Computed values

* tetragonal Ti₂MoFe₅B₂ (space group P4/mbm): r²SCAN formation energy -0.2 eV per atom